First-principles data

With DFT (r2SCAN), we obtain for Cr14WV (space group No. 65) a 3d-projected electron count per V site in the occupied bands of 3.9, a vanadium 3d band centre (filled states only, Fermi level at zero) of -1.51 eV, a 5d-projected electron count per W site in the occupied bands of 5.1, a tungsten 5d band centre (filled states only, Fermi level at zero) of -2.57 eV, a 3d-projected electron count per Cr site in the occupied bands of 5.1 and a chromium 3d band centre (filled states only, Fermi level at zero) of -2.15 eV. Calculations on Mg2(BO3)F (space group R-3c) with DFT (r2SCAN) yield an in-plane (ab) hole effective mass of 3.0 m₀.